CuBi4Te7 (space group P-3m1), Sn replacing Bi (Sn_Bi) (site 2 of 2), 1 of 12 replaced by r2SCAN+D3(BJ) → substitution energy E_sub 0.2 eV
NiFe (space group P6_3/mmc), Cu replacing Ni (Cu_Ni), 1 of 18 replaced by DFT (PBEsol) → density of electronic states g(E) within roughly 0.4 eV on either side of the Fermi level 1.106 states/eV per atom, degree of spin polarisation around EF -35.91 %, total spin magnetic moment of the cell 55.45 μB, maximum site-projected spin moment 2.454 μB
PdNi2RhO6 (space group R3) by DFT (PBEsol) (remark: doubtful: the cell isn't fully relaxed) → magnetic moment 0.3 μB/atom
Fe2O3 (space group R-3c), Be substituting for Fe, 12.5% Be by DFT (PBEsol) → unit-cell parameter a 4.703 Å, c lattice constant 13.34 Å, average distance from the impurity site to the 6 nearest atoms 2.005 Å, change in cell volume per atom 0.641 %
LaAuGaAl2 (space group Imm2), (1 0 0) facet, 4.3-Å-thick slab by WC (remark: doubtful) → density of electronic states g(E) within roughly 0.2 eV on either side of the Fermi level 0.582 states/eV per atom
B1 titanium(IV) carbide, Ce replacing Ti (Ce_Ti), 1 of 16 replaced by DFT-LDA → density of electronic states g(E) within roughly 0.4 eV on either side of the Fermi level 0.214 states/eV per atom
D024 TiPt3 (space group P63/mmc), Hf substituting for Pt (site 1 of 2), 1 in 24 by r2SCAN+SOC → density of electronic states g(E) within roughly 0.4 eV on either side of the Fermi level 0.540 states/eV per atom
Mg3Mn2SnBr18 (space group P-1) by MACE-MPA-0 (machine-learned potential) → enthalpy of formation -1.0 eV/atom
SrIrCuO5 (space group C2/c), neutral Ir vacancy, 32-atom cell, from the pure elements by MACE-MPA-0 (machine-learned potential) (remark: doubtful: the cell, or its vacuum, may be too small for this result) → E_f 5.3 eV
NaCrF6 (space group Fm-3m), (0 0 1) facet, 4.1-Å-thick slab by HSE06 hybrid DFT → magnetic moment 0.1 μB/atom
ordered ZnSe0.6Te0.4 (space group R3m) by DFT (PBEsol) → directionally averaged hole effective mass (harmonic mean) 0.215 m_0
Ba3In2O6 (space group I4/mmm), Cs replacing Ba (Cs_Ba) (22-fold site), 1 of 9 replaced by r2SCAN+D3(BJ) (remark: doubtful) → total spin magnetic moment of the cell 0.066 μB, maximum site-projected spin moment 0.210 μB